formula & space group & case & functional & average DOS within approximately ±0.2 eV of the Fermi level [states/eV per atom] \\
\hline
Ga4C & P-43m & at 6 GPa & LDA & 0.304 \\